DFT results

Crystal, Symmetry, Method, Elastic shear modulus [GPa], E [GPa]
chalcopyrite GaLiSe2, -, r2SCAN+rVV10, 19, 50
DyLiO2, "P21/c, No. 14", DFT-r2SCAN, 51, 133
OsGd2, "I4/mmm, No. 139", r2SCAN+rVV10, 27, 70
NaTe2, I4/mcm, DFT-r2SCAN, 12.6, 32.6
Ho2SrTe4, "R-3m, No. 166", r2SCAN+rVV10, 17, 42
InAl3Sb4, Pmm2, r2SCAN+rVV10, 29, 75
In2CaS4, "Cccm, No. 66", r2SCAN+rVV10, 22, 57
RhTiGe, "Pnma, No. 62", DFT-r2SCAN, 76, 200
Sn2Cu3NaO6, "C2/m, No. 12", DFT-r2SCAN, 43, 115
CdGe2O5, "P-1, No. 2", DFT-r2SCAN, 64, 167
Cd4PS2Cl, "I-4, No. 82", r2SCAN+rVV10, 13, 37
Ag4Ti5, "I4/mmm, No. 139", DFT-r2SCAN, 44, 118
ZnMgLi2As2, "I-42d, No. 122", DFT-r2SCAN, 43, 102
Zn6Ga10Ge9N26, P3, DFT-r2SCAN, 103, 259
NiMgGeO4, "Imma, No. 74", DFT-r2SCAN, 99, 253
MgSb2S4, "C2/m, No. 12", DFT-r2SCAN, 14, 34